PBEsol gives a Pt-for-Al substitution in α-Al₂O₃ (R3̄c) (relaxed off-site Pt configuration, -3 charge state) a 4th shortest Pt···O contact distance among O atoms adjacent to Pt or to its initial position of 2.69 angstrom, a Pt–O stretching force constant for the 4th nearest O among the neighbors of Pt and of its initial site of 2.9 eV/Å², a 5th shortest Pt···O contact distance among O atoms adjacent to Pt or to its initial position of 2.95 angstrom, a Pt–O stretching force constant for the 5th nearest O among the neighbors of Pt and of its initial site of 1.1 eV/Å², a 6th shortest Pt···O contact distance among O atoms adjacent to Pt or to its initial position of 2.96 angstrom and a Pt–O stretching force constant for the 6th nearest O among the neighbors of Pt and of its initial site of 0.8 eV/Å².